First-principles data

Crystal  Symmetry  Case  Functional  Result  expt.
rhombohedral carbon diselenide  R-3m  -  HSE06+D3  elastic tensor component C$_{44}$ 0.47 GPa  -
tetragonal ordered Fe$_{2}$NiIn$_{0.5}$Ga$_{0.5}$  P-4m2  -  MACE-MPA-0 (machine-learned potential)  elastic tensor component C$_{44}$ 105.2 GPa; Hill-averaged Poisson ratio 0.372; longitudinal sound speed in the polycrystalline material 5.135 km s⁻¹; transverse elastic wave velocity in the polycrystal 2.314 km s⁻¹; θ$_{D}$ from elastic constants 330.6 K  -
trigonal AuPd$_{2}$NiSn$_{2}$  P3m1  -  PET-OMat-S (machine-learned potential)  elastic tensor component C$_{44}$ 11.31 GPa; Hill-averaged Poisson ratio 0.424; longitudinal sound speed in the polycrystalline material 3.613 km s⁻¹; transverse elastic wave velocity in the polycrystal 1.312 km s⁻¹; θ$_{D}$ from elastic constants 172.4 K  -
Mg3HgZn3O7  R3m  -  SevenNet-0 (machine-learned potential)  elastic tensor component C$_{44}$ 27.42 GPa; Hill-averaged Poisson ratio 0.365; longitudinal sound speed in the polycrystalline material 5.482 km s⁻¹; transverse elastic wave velocity in the polycrystal 2.525 km s⁻¹; θ$_{D}$ from elastic constants 359.6 K  -
tetragonal CdIn$_{2}$GeP$_{4}$  I-42m  -  MACE-MPA-0 (machine-learned potential)  elastic tensor component C$_{44}$ 34.47 GPa; Hill-averaged Poisson ratio 0.330; longitudinal sound speed in the polycrystalline material 4.735 km s⁻¹; transverse elastic wave velocity in the polycrystal 2.387 km s⁻¹; θ$_{D}$ from elastic constants 272.9 K  -
trigonal Ag$_{2}$Au  P-3m1  -  PET-OMat-S (machine-learned potential)  elastic tensor component C$_{44}$ 20.43 GPa; Hill-averaged Poisson ratio 0.407; longitudinal sound speed in the polycrystalline material 3.154 km s⁻¹; transverse elastic wave velocity in the polycrystal 1.250 km s⁻¹; θ$_{D}$ from elastic constants 161.5 K  -
Al6Si5  R-3c  on the lattice of Al6Ge5  MACE-MPA-0 (machine-learned potential)  elastic tensor component C$_{44}$ 19.66 GPa; Hill-averaged Poisson ratio 0.322; longitudinal sound speed in the polycrystalline material 6.245 km s⁻¹; transverse elastic wave velocity in the polycrystal 3.202 km s⁻¹; θ$_{D}$ from elastic constants 388.9 K  -
hexagonal aluminium  P6/mmm  -  EAM (force field)  elastic tensor component C$_{44}$ 5.60 GPa; Hill-averaged Poisson ratio 0.414; longitudinal sound speed in the polycrystalline material 6.249 km s⁻¹; transverse elastic wave velocity in the polycrystal 2.394 km s⁻¹; θ$_{D}$ from elastic constants 309.3 K  Al (Fm-3m): Poisson's ratio 0.346 (300 K), longitudinal speed of sound 6.35 km/s (commercial purity 1100-O), Debye temperature 428 K (low-temperature value); Al (fcc, Fm-3m): transverse speed of sound 3100 m/s (293 K)
Nb2RuCu3  P63/mmc  on the lattice of Nb2RuAl3  PET-OMat-S (machine-learned potential)  elastic tensor component C$_{44}$ 56.38 GPa; Hill-averaged Poisson ratio 0.421  -
tetragonal strontium tungsten oxide  I4$_{1}$/amd  at the lattice parameters of BaWO$_{4}$  SevenNet-0 (machine-learned potential)  elastic tensor component C$_{44}$ 11.86 GPa; Hill-averaged Poisson ratio 0.296; longitudinal sound speed in the polycrystalline material 2.949 km s⁻¹; transverse elastic wave velocity in the polycrystal 1.587 km s⁻¹; θ$_{D}$ from elastic constants 193.9 K  -
trigonal SnGe$_{2}$STe$_{2}$  P-3m1  -  PET-MAD-S 1.6 (machine-learned potential)  elastic tensor component C$_{44}$ 43.46 GPa; Hill-averaged Poisson ratio 0.255; longitudinal sound speed in the polycrystalline material 3.850 km s⁻¹; transverse elastic wave velocity in the polycrystal 2.209 km s⁻¹; θ$_{D}$ from elastic constants 246.5 K  -
tetragonal TiPt$_{2}$Al$_{5}$  I4/mmm  -  MACE-MPA-0 (machine-learned potential)  elastic tensor component C$_{44}$ 58.62 GPa; Hill-averaged Poisson ratio 0.284; longitudinal sound speed in the polycrystalline material 4.949 km s⁻¹; transverse elastic wave velocity in the polycrystal 2.717 km s⁻¹; θ$_{D}$ from elastic constants 363.2 K  -
cubic CaPbY$_{4}$O$_{8}$  F-43m  -  DFT-r2SCAN  elastic tensor component C$_{44}$ 44.20 GPa; Hill-averaged Poisson ratio 0.351; longitudinal sound speed in the polycrystalline material 5.684 km s⁻¹; transverse elastic wave velocity in the polycrystal 2.720 km s⁻¹; θ$_{D}$ from elastic constants 358.7 K  -
rhombohedral Fe$_{2}$Co$_{2}$Al  R-3m  -  DFT-PBEsol  elastic tensor component C$_{44}$ 86.36 GPa; Hill-averaged Poisson ratio 0.284; longitudinal sound speed in the polycrystalline material 6.603 km s⁻¹; transverse elastic wave velocity in the polycrystal 3.626 km s⁻¹; θ$_{D}$ from elastic constants 538.7 K  -
YCuSi  P4/nmm  -  PET-OMat-S (machine-learned potential)  elastic tensor component C$_{44}$ 57.97 GPa; Hill-averaged Poisson ratio 0.244; longitudinal sound speed in the polycrystalline material 5.477 km s⁻¹; transverse elastic wave velocity in the polycrystal 3.186 km s⁻¹; θ$_{D}$ from elastic constants 398.6 K  -
tetragonal BaMn$_{2}$PSb  I4mm  -  MACE-MPA-0 (machine-learned potential)  elastic tensor component C$_{44}$ 48.16 GPa; Hill-averaged Poisson ratio 0.247; longitudinal sound speed in the polycrystalline material 3.950 km s⁻¹; transverse elastic wave velocity in the polycrystal 2.290 km s⁻¹; θ$_{D}$ from elastic constants 273.2 K  -
cubic Cs$_{2}$PdH$_{6}$  Fm-3m  -  SOGGA  elastic tensor component C$_{44}$ 5.63 GPa; Hill-averaged Poisson ratio 0.320; longitudinal sound speed in the polycrystalline material 2.400 km s⁻¹; transverse elastic wave velocity in the polycrystal 1.236 km s⁻¹; θ$_{D}$ from elastic constants 154.0 K  -
Ca2CoPO6  Fm-3m  -  DFT-PBEsol  elastic tensor component C$_{44}$ 114.1 GPa; largest atomic spin magnetic moment 2.847 μB; Hill-averaged Poisson ratio 0.277; longitudinal sound speed in the polycrystalline material 8.461 km s⁻¹; transverse elastic wave velocity in the polycrystal 4.700 km s⁻¹; θ$_{D}$ from elastic constants 727.7 K  -
rhombohedral Mg$_{2}$CdZn$_{4}$O$_{7}$  R3m  -  MACE-MPA-0 (machine-learned potential)  elastic tensor component C$_{44}$ 31.74 GPa; Hill-averaged Poisson ratio 0.349; longitudinal sound speed in the polycrystalline material 5.821 km s⁻¹; transverse elastic wave velocity in the polycrystal 2.804 km s⁻¹; θ$_{D}$ from elastic constants 399.6 K  -
hexagonal CuCoAl  P-62m  -  SevenNet-l3i5 (machine-learned potential)  elastic tensor component C$_{44}$ 24.08 GPa; Hill-averaged Poisson ratio 0.375; longitudinal sound speed in the polycrystalline material 5.309 km s⁻¹; transverse elastic wave velocity in the polycrystal 2.377 km s⁻¹; θ$_{D}$ from elastic constants 346.3 K  -
hexagonal TiPtSi  P-62m  -  DFT-PBEsol  elastic tensor component C$_{44}$ 110.6 GPa; Hill-averaged Poisson ratio 0.289; longitudinal sound speed in the polycrystalline material 5.752 km s⁻¹; transverse elastic wave velocity in the polycrystal 3.134 km s⁻¹; θ$_{D}$ from elastic constants 425.8 K  -
CsGdTe2  P63/mmc  -  MACE-MPA-0 (machine-learned potential)  elastic tensor component C$_{44}$ 15.68 GPa; Hill-averaged Poisson ratio 0.258; longitudinal sound speed in the polycrystalline material 2.870 km s⁻¹; transverse elastic wave velocity in the polycrystal 1.640 km s⁻¹; θ$_{D}$ from elastic constants 157.0 K  -
BaMg2Au3  P4/mmm  -  PET-OMat-S (machine-learned potential)  elastic tensor component C$_{44}$ 21.20 GPa; Hill-averaged Poisson ratio 0.332; longitudinal sound speed in the polycrystalline material 2.884 km s⁻¹; transverse elastic wave velocity in the polycrystal 1.447 km s⁻¹; θ$_{D}$ from elastic constants 171.6 K  -
rhombohedral Ga$_{6}$BAs$_{7}$  R3m  -  PET-MAD-S 1.6 (machine-learned potential)  elastic tensor component C$_{44}$ 40.74 GPa; Hill-averaged Poisson ratio 0.234; empirically predicted hardness H$_{V}$ 6.724 GPa; longitudinal sound speed in the polycrystalline material 4.933 km s⁻¹; transverse elastic wave velocity in the polycrystal 2.905 km s⁻¹; θ$_{D}$ from elastic constants 345.1 K  -
tetragonal U$_{2}$Cu$_{4}$Sb$_{5}$  I4/mmm  -  PET-OMat-S (machine-learned potential)  elastic tensor component C$_{44}$ 27.53 GPa; Hill-averaged Poisson ratio 0.319; longitudinal sound speed in the polycrystalline material 3.554 km s⁻¹; transverse elastic wave velocity in the polycrystal 1.833 km s⁻¹; θ$_{D}$ from elastic constants 220.4 K  -
rhombohedral BaIn$_{2}$SnO$_{6}$  R-3  -  SevenNet-0 (machine-learned potential)  elastic tensor component C$_{44}$ 19.27 GPa; Hill-averaged Poisson ratio 0.308; longitudinal sound speed in the polycrystalline material 4.742 km s⁻¹; transverse elastic wave velocity in the polycrystal 2.498 km s⁻¹; θ$_{D}$ from elastic constants 320.8 K  -
trigonal MgHgZn$_{4}$Te$_{6}$  P3m1  -  PET-OMat-S+D3(BJ) (machine-learned potential)  elastic tensor component C$_{44}$ 13.96 GPa; Hill-averaged Poisson ratio 0.328; longitudinal sound speed in the polycrystalline material 3.390 km s⁻¹; transverse elastic wave velocity in the polycrystal 1.716 km s⁻¹; θ$_{D}$ from elastic constants 184.1 K  -
tetragonal Ni$_{5}$CuAl$_{4}$  P4/mmm  -  PET-OMat-S (machine-learned potential)  elastic tensor component C$_{44}$ 116.6 GPa; Hill-averaged Poisson ratio 0.343  -
rhombohedral CsFeF$_{6}$  R-3  -  PET-OMat-S (machine-learned potential)  elastic tensor component C$_{44}$ 4.48 GPa; Hill-averaged Poisson ratio 0.304; longitudinal sound speed in the polycrystalline material 2.429 km s⁻¹; transverse elastic wave velocity in the polycrystal 1.288 km s⁻¹; θ$_{D}$ from elastic constants 161.5 K  -
tetragonal Ta$_{6}$TiRu  I4/mmm  -  PET-MAD-S 1.6 (machine-learned potential)  elastic tensor component C$_{44}$ 63.07 GPa; Hill-averaged Poisson ratio 0.333; longitudinal sound speed in the polycrystalline material 3.937 km s⁻¹; transverse elastic wave velocity in the polycrystal 1.971 km s⁻¹; θ$_{D}$ from elastic constants 255.1 K  -
cubic IrPb$_{2}$  Fm-3m  -  DFT-PBEsol  elastic tensor component C$_{44}$ 23.87 GPa; Hill-averaged Poisson ratio 0.368; longitudinal sound speed in the polycrystalline material 3.155 km s⁻¹; transverse elastic wave velocity in the polycrystal 1.441 km s⁻¹; θ$_{D}$ from elastic constants 168.3 K  -
In2Al4As3Bi3  P3m1  -  vdW-DF2  elastic tensor component C$_{44}$ 17.02 GPa; Hill-averaged Poisson ratio 0.276; longitudinal sound speed in the polycrystalline material 3.461 km s⁻¹; transverse elastic wave velocity in the polycrystal 1.924 km s⁻¹; θ$_{D}$ from elastic constants 199.4 K  -